Simulation summary

Formula, Symmetry, System, Method, Remark, Magnetic moment [μB/atom]
trivanadium tetrasulfide (V3S4), "C2/m, monoclinic", -, DFT (PBEsol), -, 0.3
samarium thallium selenide (SmTlSe2), "R-3m, rhombohedral", -, HISS, -, 1.3
molybdenum gallium oxide (MoGaO3), "C2/c, monoclinic", -, hybrid DFT (HSE06), "not the ground state; doubtful: the run may have ended in a false, metastable or unconverged electronic or spin state", 0.4
CuS2C2O6F6, "P-1, triclinic", "freestanding sheet, 1 layer thick", HSE06+D3(BJ), -, 0.1
Hf-Sc-Mn-Al compound HfScMn4Al8, "P4/mmm, tetragonal", -, MS1, -, 0.6
Co-Pt-Pd compound CoPt4Pd, "P4/mmm, tetragonal", -, DFT (PBEsol), -, 0.5
cobalt aluminum germanide (CoAlGe), "P4/nmm, tetragonal", "(100) surface, slab thickness = 7.8 Å", DFT (PBEsol), -, 0.0
Co-Fe-Ni compound Co2FeNi6, "P-1, triclinic", -, hybrid DFT (HSE06), -, 1.3
MnIrCl6, C2, -, hybrid DFT (HSE06), -, 0.5
W2MoVO8, Cmm2, "(010) surface, 6.8 Å film", DFT (r2SCAN), -, 0.1
Mn-Fe-Co-Pt compound MnFe2CoPt2, "P4mm, tetragonal", -, PBEsol+SOC, doubtful, 0.9
wurtzite manganese selenide, -, -, DFT (PBEsol), not the ground state, 2.5